- Sc2NiPt3Ga2 (space group P3m1): r2SCAN elastic stiffness C11 220 GPa, elastic stiffness C12 146 GPa, elastic stiffness C13 111 GPa, elastic stiffness C33 222 GPa, elastic stiffness C44 48.4 GPa, elastic stiffness C14 5.7 GPa
- LaBS₃ (space group C2/m): r2SCAN elastic stiffness C11 72.5 GPa, elastic stiffness C12 36.3 GPa, elastic stiffness C13 58.5 GPa, elastic stiffness C22 160 GPa, elastic stiffness C23 51.2 GPa, elastic stiffness C33 102 GPa
- La2NiRuB2N2 (space group P-4m2): r2SCAN elastic stiffness C11 243 GPa, elastic stiffness C12 142 GPa, elastic stiffness C13 128 GPa, elastic stiffness C33 273 GPa, elastic stiffness C44 69.8 GPa, elastic stiffness C66 114 GPa
- Hf₂NbGa₂ (space group P4/mbm): r2SCAN elastic stiffness C11 251 GPa, elastic stiffness C12 68.4 GPa, elastic stiffness C13 96.0 GPa, elastic stiffness C33 200 GPa, elastic stiffness C44 114 GPa, elastic stiffness C66 92.1 GPa
- Mn₃Pd₃Au₂ (space group Cmmm): r2SCAN elastic stiffness C11 197 GPa, elastic stiffness C12 127 GPa, elastic stiffness C13 115 GPa, elastic stiffness C22 198 GPa, elastic stiffness C23 114 GPa, elastic stiffness C33 188 GPa
- Pt₂RhSb (space group P4/mmm): r2SCAN elastic stiffness C11 282 GPa, elastic stiffness C12 191 GPa, elastic stiffness C13 180 GPa, elastic stiffness C33 276 GPa, elastic stiffness C44 53.5 GPa, elastic stiffness C66 73.8 GPa
- FeCr₂Se₄ (space group C2/m): r2SCAN elastic stiffness C44 36.0 GPa, elastic stiffness C55 33.7 GPa, elastic stiffness C66 44.7 GPa, elastic stiffness C15 -7.1 GPa, elastic stiffness C25 -5.4 GPa, elastic stiffness C35 -3.2 GPa
- MnP4O12 (space group P21): r2SCAN+U elastic stiffness C11 109 GPa, elastic stiffness C12 26.8 GPa, elastic stiffness C13 21.6 GPa, elastic stiffness C22 110 GPa, elastic stiffness C23 3.4 GPa, elastic stiffness C33 38.0 GPa
- BiAuO3 (space group Pbcm): r2SCAN elastic stiffness C44 48.0 GPa, elastic stiffness C55 30.4 GPa, elastic stiffness C66 35.7 GPa
- TaMnSi (space group Amm2): r2SCAN elastic stiffness C44 122 GPa, elastic stiffness C55 162 GPa, elastic stiffness C66 168 GPa
- VO₃ (space group C2/m): r2SCAN+rVV10 elastic stiffness C44 11.8 GPa, elastic stiffness C55 5.7 GPa, elastic stiffness C66 40.3 GPa, elastic stiffness C15 2.1 GPa, elastic stiffness C25 -0.3 GPa, elastic stiffness C35 -1.1 GPa
- PdRhTe₃ (space group Cmc2₁): r2SCAN elastic stiffness C11 152 GPa, elastic stiffness C12 77.8 GPa, elastic stiffness C13 75.3 GPa, elastic stiffness C22 147 GPa, elastic stiffness C23 76.0 GPa, elastic stiffness C33 136 GPa
- B2TeO5 (space group C2/c): r2SCAN+rVV10 elastic stiffness C46 4.4 GPa
- SrAg₂GeSeS₃ (space group P1): r2SCAN elastic stiffness C24 -5.8 GPa, elastic stiffness C25 4.9 GPa, elastic stiffness C26 -5.1 GPa, elastic stiffness C34 -9.1 GPa, elastic stiffness C35 8.6 GPa, elastic stiffness C36 -3.3 GPa
- La3In (space group P63/mmc): r2SCAN elastic stiffness C11 58.6 GPa, elastic stiffness C12 30.8 GPa, elastic stiffness C13 23.3 GPa, elastic stiffness C33 65.0 GPa, elastic stiffness C44 18.2 GPa
- CaY₃Pt₄ (space group Pm): r2SCAN elastic stiffness C11 150 GPa, elastic stiffness C12 92.1 GPa, elastic stiffness C13 67.3 GPa, elastic stiffness C22 145 GPa, elastic stiffness C23 87.1 GPa, elastic stiffness C33 119 GPa
- Pd₅Al₃ (space group Pbam): r2SCAN elastic stiffness C11 280 GPa, elastic stiffness C12 103 GPa, elastic stiffness C13 138 GPa, elastic stiffness C22 265 GPa, elastic stiffness C23 153 GPa, elastic stiffness C33 241 GPa
- Sc₄Ir₂Pd (space group R3̄m): r2SCAN elastic stiffness C11 193 GPa, elastic stiffness C12 94.7 GPa, elastic stiffness C13 99.6 GPa, elastic stiffness C33 178 GPa, elastic stiffness C44 61.2 GPa, elastic stiffness C14 15.7 GPa
- LaFe₂SiN (space group Cmcm): r2SCAN elastic stiffness C11 207 GPa, elastic stiffness C12 85.4 GPa, elastic stiffness C13 93.4 GPa, elastic stiffness C22 274 GPa, elastic stiffness C23 51.2 GPa, elastic stiffness C33 229 GPa
- Y2Ru5Al9 (space group I4/mmm): r2SCAN elastic stiffness C11 261 GPa, elastic stiffness C12 97.9 GPa, elastic stiffness C13 89.3 GPa, elastic stiffness C33 265 GPa, elastic stiffness C44 109 GPa, elastic stiffness C66 104 GPa
- CaNiRuB2 (space group I-4m2): r2SCAN elastic stiffness C11 265 GPa, elastic stiffness C12 100 GPa, elastic stiffness C13 27.6 GPa, elastic stiffness C33 129 GPa, elastic stiffness C44 45.4 GPa, elastic stiffness C66 135 GPa
- Mg₁₄AgAl (space group P4/mmm): r2SCAN elastic stiffness C11 72.8 GPa, elastic stiffness C12 17.2 GPa, elastic stiffness C13 41.9 GPa, elastic stiffness C33 45.7 GPa, elastic stiffness C44 33.2 GPa, elastic stiffness C66 19.4 GPa
- Y₃CuGe₃ (space group C2/m): r2SCAN elastic stiffness C46 3.3 GPa
- Ti₉In₃O₂ (space group C2): r2SCAN (remark: elastically unstable) elastic stiffness C11 205 GPa, elastic stiffness C12 85.1 GPa, elastic stiffness C13 93.7 GPa, elastic stiffness C22 247 GPa, elastic stiffness C23 57.6 GPa, elastic stiffness C33 234 GPa
- BaLaBi2S6 (space group P21/c): r2SCAN+rVV10 elastic stiffness C44 27.4 GPa, elastic stiffness C55 43.1 GPa, elastic stiffness C66 25.6 GPa, elastic stiffness C15 -0.6 GPa, elastic stiffness C25 1.5 GPa, elastic stiffness C35 1.5 GPa
- C₉H₁₂N₄O (space group P2₁): r2SCAN+rVV10 elastic stiffness C44 6.1 GPa, elastic stiffness C55 10.4 GPa, elastic stiffness C66 6.7 GPa, elastic stiffness C15 -5.2 GPa, elastic stiffness C25 -2.2 GPa, elastic stiffness C35 -1.5 GPa
- Sc₂ZrFeCu₂Al₃ (space group Amm2): r2SCAN elastic stiffness C11 158 GPa, elastic stiffness C12 83.5 GPa, elastic stiffness C13 84.1 GPa, elastic stiffness C22 156 GPa, elastic stiffness C23 80.0 GPa, elastic stiffness C33 159 GPa
- Pd₆Si₅ (space group P2₁/m): r2SCAN elastic stiffness C44 77.9 GPa, elastic stiffness C55 52.8 GPa, elastic stiffness C66 85.8 GPa, elastic stiffness C15 -12.5 GPa, elastic stiffness C25 0.4 GPa, elastic stiffness C35 1.7 GPa
- Pd₂Ag₅ (space group C2/m): r2SCAN elastic stiffness C44 55.9 GPa, elastic stiffness C55 33.2 GPa, elastic stiffness C66 55.5 GPa, elastic stiffness C15 -18.4 GPa, elastic stiffness C25 -0.7 GPa, elastic stiffness C35 18.6 GPa
- SrPd2Zn (space group R-3m): r2SCAN elastic stiffness C11 126 GPa, elastic stiffness C12 46.4 GPa, elastic stiffness C13 27.6 GPa, elastic stiffness C33 85.0 GPa, elastic stiffness C44 16.0 GPa, elastic stiffness C14 3.2 GPa
- CdSiAsP (space group Cc): r2SCAN elastic stiffness C11 133 GPa, elastic stiffness C12 36.7 GPa, elastic stiffness C13 60.7 GPa, elastic stiffness C22 132 GPa, elastic stiffness C23 60.6 GPa, elastic stiffness C33 98.2 GPa
- Y₄S₃ (space group C2/m): r2SCAN elastic stiffness C44 43.8 GPa, elastic stiffness C55 39.2 GPa, elastic stiffness C66 62.1 GPa, elastic stiffness C15 1.3 GPa, elastic stiffness C25 -2.8 GPa, elastic stiffness C35 11.0 GPa